monoclinic TlK2CsF4 in Cm, monoclinic by r2SCAN+D3(BJ)-ATM → static k value 12.8